Calculated properties

DFT (r2SCAN) gives PdPt$_7$Se$_8$ [Pm] (remark: doubtful: it includes the strain energy of another functional's geometry) a ΔE$_{mix}$ vs. P42/m PdSe and P42/m PtSe of -1.492 meV atom⁻¹.